Computed values

At the r2SCAN+rVV10 level, a film of TiAl (101) [P4/mmm] on CuGaS2 (103) [I-42d] shows a d_min (film–substrate) of 2.35 Å and an interface dipole barrier of -0.718 eV.